Ag2CrF7 (C2/c) by r²SCAN+U → Ag local moment -0.32 Bohr magnetons, Cr local moment 1.70 Bohr magnetons
Fr2MoBr6 (Fm-3m) by r²SCAN+U+rVV10 → average net Bader charge per Fr atom 0.86 e, average net Bader charge per Mo atom 1.73 e, average net Bader charge per Br atom -0.58 e
MgPt9In2 (P4/mmm) by r2SCAN → average atomic basin volume of magnesium from Bader analysis 4.9 Å3, average atomic basin volume of platinum from Bader analysis 17.7 Å3, average atomic basin volume of indium from Bader analysis 12.7 Å3
ordered LiSr0.5Ca0.5Cl3 (R3) by r²SCAN+rVV10 → conduction-band effective mass 0.48 m0
K2Se2O7 (C2/c) by r2SCAN → average atomic basin volume of potassium from Bader analysis 19.6 Å3, average atomic basin volume of selenium from Bader analysis 8.8 Å3, average atomic basin volume of oxygen from Bader analysis 17.6 Å3
Y8AuAs3Te4 (R-3m) by r²SCAN+rVV10 → Au local moment 0.05 Bohr magnetons
Ba2O(SO4) (C2/m) by GW (G0W0@r²SCAN) → calculated E_g 5.73 eV
U4Ru7Ge6 (Im-3m) by r2SCAN → plasma frequency ω_p 2.34 eV, square root of the mean-square Fermi velocity 1.77 ×10⁵ m/s, electrical resistivity times electron MFP 20.7 ×10⁻¹⁶ Ω m², spin polarization P of the electric current -46 %
Ac3VN5 (I4/mcm) by r2SCAN → calculated E_g 0.00 eV
Y3Mg3Ag2Ga (P-62m) by r2SCAN → G-modulus 18.5 GPa, E 50.5 GPa, Poisson's ratio (μ) 0.36, volumetric mass density 4.95 g/cm3, bulk modulus under hydrostatic loading 61.9 GPa, universal elastic anisotropy (A_U) 12
SrZnSbH (P4/nmm) by r2SCAN → average net Bader charge per Sr atom 1.48 e, average net Bader charge per Zn atom 0.34 e, average net Bader charge per Sb atom -1.06 e, average net Bader charge per H atom -0.76 e
CoNb2O6 (Pbcn) by r²SCAN+U → conduction-band effective mass 3.00 m0